DFT results

Ga2TeSe (space group P4mm, tetragonal) by HSE (remark: without LO-TO splitting) => highest optical phonon frequency at Γ 193 cm-1
InZnGaAl2 (space group I4mm) by r²SCAN-L => DOS within ~0.2 eV of EF 0.337 states/eV per atom
SbSe (space group P-3m1, trigonal) by DFT-LDA => atomic volume 26 A^3/atom
Ag2Ga2STe3 (space group C2, monoclinic) by HISS+SOC => electron band mass 0.14 m₀